Computed values

crystal & symmetry & method & remark & formation energy from the elements [eV/atom] \\
\hline
In5AlN6 & P-4m2 & optB86b-vdW & doubtful: it includes the strain energy of another functional's geometry & -0.25 \\